With r2SCAN, we obtain for the potassium yttrium bismuth sulfide K₂YBiS₄ (#10) (remark: doubtful) a directionally averaged hole effective mass (harmonic mean) of 0.951 mₑ. Calculations on K2NaLaF6 (P4/mbm) with BLYP+D3 (remark: doubtful) yield a directionally averaged hole effective mass (harmonic mean) of 4.059 mₑ. Calculations on wurtzite cadmium telluride (#186) (+2.4% shear deformation between [112̄0] and [11̄00]) with PBEsol yield a directionally averaged hole effective mass (harmonic mean) of 0.167 mₑ, a strain energy of 0.830 meV atom⁻¹ and a shearing stress (τ) of 0.326 GPa. In the lab, unstrained CdTe (zincblende, F-43m) shows a hole mass of 0.75 m_e (300 K). With mBEEF, we obtain for HgBe₃S₃Se (#25) a directionally averaged hole effective mass (harmonic mean) of 0.531 mₑ. Calculations on KB₂AsO₆ (#148) (keeping the KB₂SbO₆ lattice) with SCAN (remark: doubtful) yield a directionally averaged hole effective mass (harmonic mean) of 3.382 mₑ. With r2SCAN, we obtain for ScInGaAlAs4 (Pm) (at 0.5 GPa) a directionally averaged hole effective mass (harmonic mean) of 0.187 mₑ. Calculations on the potassium sodium iron bromide K₂NaFeBr₆ (#225) with r2SCAN (remark: not the ground state; doubtful) yield a directionally averaged hole effective mass (harmonic mean) of 1.157 mₑ. With HISS, we obtain for C₉H₁₁ClN₂O (#2) (1 GPa) (remark: doubtful) a directionally averaged hole effective mass (harmonic mean) of 1.559 mₑ. With r2SCAN, we obtain for the strontium magnesium sulfide SrMgS₂ (#59) a directionally averaged hole effective mass (harmonic mean) of 0.713 mₑ, a Voigt–Reuss–Hill shear modulus of 30.51 GPa, a VRH-averaged elastic modulus E of 77.58 GPa, a Hill-averaged Poisson ratio of 0.271 and a longitudinal acoustic velocity (polycrystalline average) of 5.570 km s⁻¹. With HSE12, we obtain for Cd₄AtI₇ (#8) (remark: doubtful) a directionally averaged hole effective mass (harmonic mean) of 0.761 mₑ. Calculations on CsCl-type cesium bromide (#221) (-2.4% (110) biaxial strain) with vdW-DF2 (remark: doubtful) yield a directionally averaged hole effective mass (harmonic mean) of 1.335 mₑ. Calculations on Ge₄H₈N₂S₂ (#15) with rVV10 yield a directionally averaged hole effective mass (harmonic mean) of 2.494 mₑ, a Voigt–Reuss–Hill shear modulus of 6.65 GPa, a VRH-averaged elastic modulus E of 17.05 GPa and a Hill-averaged Poisson ratio of 0.281.